Calculated properties

r2SCAN with HSE06 band edges predicts that IrO$_{2}$ on a 6H-SiC (000-1) substrate (remark: this method failed its lab check) has an E$_{c}$ − E$_{F}$ at the interface of 1.98 eV and an E$_{F}$ − E$_{v}$ at the interface of 0.93 eV. In experiments on IrO2 on SiC (4H), the Schottky barrier for electrons is 1.64 eV (298 K, as-deposited contact, zero-bias apparent barrier, I-V). r2SCAN+rVV10 predicts that the Ir (001)–polar orthorhombic hafnia-type HfO$_{2}$ (110) interface has an interlayer distance at the interface of 2.07 Å. r2SCAN meta-GGA gives amorphous Be0.8Ti0.2O1.03N0.11 on GaN (remark: a learned potential made the glass) a ρ (insulator) of 2.688 g cm⁻³ and an ε$_{∞}$ of the gate dielectric of 3.389. r2SCAN+rVV10 with HSE06 band edges gives P-4m2 InGaSb2(100) [zincblende (110)] on I41/amd HfSiO4(101) a valence band lineup (InGaSb$_{2}$ measured from HfSiO$_{4}$) of 3.59 eV and a conduction band lineup (InGaSb$_{2}$ measured from HfSiO$_{4}$) of -3.59 eV. r2SCAN+rVV10 predicts that the In (101)–Ta-ended tungsten carbide-type TaN (10−12) interface has a work of separation of 2.77 J m⁻², an effective work of adhesion min(W$_{sep}$, 2γ_metal) of 1.03 J m⁻², a wetting angle θ of 0 deg and an interlayer distance at the interface of 2.08 Å. r2SCAN+rVV10 gives the WSe$_{2}$ (0001)/BeTe (110) interface a work of separation of 0.22 J m⁻², a shortest interatomic distance across the interface of 3.66 Å and a potential step due to the interface dipole of 0.08 eV. r2SCAN meta-GGA predicts that crystalline Re3Zr on amorphous ZrO2 with 4.5 O/nm² between them (remark: a learned potential made the glass; this method failed its lab check) has a metal gate effective work function of 3.940 eV. r2SCAN+rVV10 gives the WN (0001)/CuPN$_{2}$ (110) interface a shortest interatomic distance across the interface of 1.98 Å and a potential step due to the interface dipole of 0.45 eV. r2SCAN+rVV10 with HSE06 band edges gives NdBO$_{3}$ (011) on hexagonal MoS$_{2}$ (0001) (remark: 4f levels left out) a valence band lineup (NdBO$_{3}$ measured from MoS$_{2}$) of -0.12 eV and a conduction band lineup (NdBO$_{3}$ measured from MoS$_{2}$) of 4.86 eV. HSE06 + spin-orbit coupling predicts that GaSb$_{0.0625}$P$_{0.9375}$/GaAs grown on GaAs(001) has a conduction band lineup (GaAs measured from GaSb0.0625P0.9375) of -0.073 eV, a valence band lineup (GaSb0.0625P0.9375 measured from GaAs) of -0.148 eV, a calculated band gap of GaSb0.0625P0.9375 of 1.526 eV and a calculated band gap of GaAs of 1.304 eV. r2SCAN+rVV10 with HSE06 band edges predicts that CdZnTe$_{2}$ (112) [zincblende (110)] on cubic ZrO$_{2}$ (110) has a valence band lineup (CdZnTe$_{2}$ measured from ZrO$_{2}$) of 2.67 eV and a conduction band lineup (CdZnTe$_{2}$ measured from ZrO$_{2}$) of -0.80 eV. r2SCAN with HSE06 band edges gives Ti$_{3}$Ir on a Si (111) substrate (remark: this method failed its lab check) an E$_{c}$ − E$_{F}$ at the interface of 0.33 eV and an E$_{F}$ − E$_{v}$ at the interface of 0.79 eV.